Calculated properties

Bi₂Al₂Ca (P6₃/mmc) / HSE / volume 30 Å³ per atom
Ca₂CO₄ (Pnma) / GGA-PBEsol / formation energy -2.4 eV per atom
C₁₀H₈N₂S₂ (P2₁/c), under an applied pressure of 3 GPa / HSE06+D3 / longest distance from S to its first shell of neighbours 1.733 Å / change in volume -15.00 %
GaAu₃Mn (P2₁/m), collinear AFM, moments changing sign from one (010) plane to the next / HSE / density of states within about 0.2 eV of the Fermi level 0.236 states/eV per atom / largest spin moment on one atom 4.512 μB / energy relative to the ferromagnetic start 5.44 meV per Mn atom